First-principles data

[TM] Ti3AsSe3 (0001) [No. 176], 8.8 Å thick (remark: doubtful: it includes the strain energy of another functional's geometry): surface formation energy = 1.1 J/m2